We ran r²SCAN+rVV10 on Y8C3I10 (space group C2/m) and found that its formation energy per atom is -1.29 eV/atom.